Computed values

Crystal; Symmetry; System; Method; Remark; Formation energy [eV]
Na2LiTlCl6; R3; neutral Cl vacancy (site 1 of 2), 40-atom cell, from the pure elements; DFT-LDA; doubtful: it includes the strain energy of another functional's geometry; 2.03